Crystal & Case & Theory & Remark & Transition-state energy relative to the initial state, excluding zero-point energy [eV] \\
\hline
B out-diffusion at the Ir(100) surface & boron at 1.7 atoms per nm², moving from its lowest energy minimum at depths of 2.15 to 4.3 Å to its lowest at depths up to 2.15 Å & r²SCAN+rVV10 on rescaled rev-vdW-DF2 geometries & not checked against measurements; the real surface reconstructs, unlike this one; the saddle leads to a state with a displaced host atom; not the effective barrier, as the route passes a lower minimum that would trap the atom & 1.59 \\